Computed values

β-silicon nitride, phosphorus–germanium complex (P_Si–Ge_Si), spin-1/2 center with charge 0 and roughly C1 symmetry; HSE06 (remark: this charge is never the stable one); combined contribution of all germanium atoms to the net spin magnetisation: 0.37 electrons; combined contribution of all nitrogen atoms to the net spin magnetisation: 0.46 electrons; combined contribution of all phosphorus atoms to the net spin magnetisation: 0.05 electrons; combined contribution of all silicon atoms to the net spin magnetisation: 0.12 electrons
rutile GeO2 (P42/mnm), Si on Ge's site next to a vacancy of Ge, charge -3, spin 1/2, about C1 symmetry; PBEsol on HSE06 geometries; combined contribution of all germanium atoms to the net spin magnetisation: -0.01 electrons; combined contribution of all oxygen atoms to the net spin magnetisation: 1.02 electrons; combined contribution of all silicon atoms to the net spin magnetisation: -0.01 electrons
zincblende Si0.5Ge0.5 (F-43m), tantalum at the silicon position (Ta_Si), ordered alloy, charge -1, total spin 1, pseudo-Td; PBEsol on HSE06 geometries; combined contribution of all germanium atoms to the net spin magnetisation: 0.50 electrons; combined contribution of all silicon atoms to the net spin magnetisation: 0.39 electrons; combined contribution of all tantalum atoms to the net spin magnetisation: 1.11 electrons